DFT-r2SCAN run on NbV3Ga2 intermetallic (C2/m) finished: magnetic moment per atom = 0.00 μB/atom